DFT results

| Crystal | Case | Method | Remark | Isotropic ¹⁷O hyperfine constant A_iso [MHz] | Electron–nuclear dipolar coupling constant T for ¹⁷O (A∥ = A_iso + 2T) [MHz] |
|---|---|---|---|---|---|
| monoclinic HfO2 | W_Hf-Ca_Hf associate, charge +1, spin 1/2, about C1 symmetry, nucleus: O with 3 Hf at 2.04 to 2.16 Å, 2.61 Å from the atom with the most spin | r2SCAN on HSE06 geometries | this charge is never the stable one; in a test radical the isotropic part was over 25% off the all-electron value | -21.5 | -20.1 |